DFT results

| Compound | Case | Theory | Remark | Bond dissociation energy at 0 K [eV] |
|---|---|---|---|---|
| the gas-phase dissociation tBuSH → (CH3)2CSH + CH3 | parent molecule: tert-butanethiol | ωB97M-V//ωB97X-D3(BJ) | not checked against measurements | 3.51 |
| the gas-phase dissociation Ru(CO)3(tBu-dad) → Ru(CO)2(tBu-dad) + CO | tBu-dad: 1,4-di-tert-butyl-1,4-diazabutadiene | PBE0-D3(BJ)//ωB97X-D3(BJ) | not checked against measurements; a ground state's spin is unsure | 1.57 |
| cleavage of the S(OH)2–O bond in gas-phase SO(OH)2 | parent molecule: sulfurous acid | PBE0-D3(BJ)//ωB97X-D3(BJ) | not checked against measurements | 4.92 |
| gas-phase dissociation Ru(CO)2(PMe3) → Ru(CO)2 + PMe3 | - | B2GP-PLYP-D3(BJ)//ωB97X-D3(BJ) | not checked against measurements | 2.15 |
| gas-phase dissociation GeMe3(CH2Ph) → GeMe2(CH2Ph) + CH3 | - | B2GP-PLYP-D3(BJ)//ωB97X-D3(BJ) | not checked against measurements | 3.37 |
| cleavage of the WH2Cl3–Cl bond in gas-phase WH2Cl4 | - | ωB97M-V//ωB97X-D3(BJ) | not checked against measurements; a structure keeps a stray imaginary mode | 2.55 |
| gas-phase dissociation CaMe → Ca + CH3 | - | ωB97M-V//ωB97X-D3(BJ) | not checked against measurements | 1.40 |
| the gas-phase dissociation GeCl3(SMe) → GeCl2(SMe) + Cl | - | B2GP-PLYP-D3(BJ)//ωB97X-D3(BJ) | not checked against measurements | 3.77 |
| cleavage of the IrCl–H bond in gas-phase IrHCl | - | CCSD(T)//ωB97X-D3(BJ) | not checked against measurements | 2.93 |
| the gas-phase dissociation NbEtF4 → NbEtF3 + F | - | B2GP-PLYP-D3(BJ)//ωB97X-D3(BJ) | not checked against measurements | 5.38 |
| cleavage of the SnCl(OH2)–Cl bond in gas-phase SnCl2(OH2) | - | r2SCAN-D4//ωB97X-D3(BJ) | not checked against measurements | 4.20 |
| the gas-phase dissociation GeHBr3 → GeBr3 + H | - | CCSD(T)//ωB97X-D3(BJ) | not checked against measurements | 3.23 |
| the gas-phase dissociation HfEtCl3 → HfEtCl2 + Cl | - | r2SCAN-D4//ωB97X-D3(BJ) | not checked against measurements | 5.45 |
| cleavage of the Mo(CF3)Cl4–Cl bond in gas-phase Mo(CF3)Cl5 | - | B2GP-PLYP-D3(BJ)//ωB97X-D3(BJ) | not checked against measurements | 1.74 |
| the gas-phase dissociation Mn(OH) → Mn + OH | - | B2GP-PLYP-D3(BJ)//ωB97X-D3(BJ) | not checked against measurements | 3.21 |
| cleavage of the NiH–H bond in gas-phase NiH2 | - | PBE0-D3(BJ)//ωB97X-D3(BJ) | not checked against measurements; a ground state's spin is unsure | 1.96 |
| cleavage of the GeF2–F bond in gas-phase GeF3 | - | B2GP-PLYP-D3(BJ)//ωB97X-D3(BJ) | not checked against measurements | 2.86 |
| the gas-phase dissociation CF3O → COF2 + F | parent molecule: trifluoromethoxy radical | CCSD(T)//ωB97X-D3(BJ) | not checked against measurements | 1.00 |
| gas-phase dissociation Si(NMe2)(OH) → Si(NMe2) + OH | - | ωB97M-V//ωB97X-D3(BJ) | not checked against measurements | 5.21 |
| cleavage of the MoH2–F bond in gas-phase MoH2F | - | ωB97M-V//ωB97X-D3(BJ) | not checked against measurements | 5.24 |
| gas-phase dissociation SeHPh → SeH + Ph | - | B2GP-PLYP-D3(BJ)//ωB97X-D3(BJ) | not checked against measurements | 3.19 |
| the gas-phase dissociation GaClI2 → GaI2 + Cl | - | ωB97M-V//ωB97X-D3(BJ) | not checked against measurements | 3.96 |
| the gas-phase dissociation SiF(OMe)2 → SiF(OMe) + OCH3 | - | PBE0-D3(BJ)//ωB97X-D3(BJ) | not checked against measurements | 2.76 |
| unimolecular gas-phase decomposition of TiH3(SH) to TiH3 + SH | - | ωB97M-V//ωB97X-D3(BJ) | not checked against measurements | 3.10 |